Computed values

AlSiS3 (space group P-31m, #162) by PET-OMAD-S+D3(BJ) (machine-learned potential) → B0 44 GPa
Ti2Co3Ge (space group P6_3/mmc, #194) by PBEsol → B0 213 GPa